Q: What does HISS give for interstitial H near the interface of SiO2 on the polar faces of 4H-SiC (2.4 Å into the 4H-SiC from interface 2, the C face, (000-1), of 4H-SiC against SiO2, bonded to 1 C + 1 Si at charge +1, bonded to 1 C at charge -1) (remark: one site in one model; shallow levels aren't counted)?
A: The stable charge with the Fermi level at the VBM of 4H-SiC is 1 e and the stable charge with the Fermi level at the CBM of 4H-SiC is -1 e.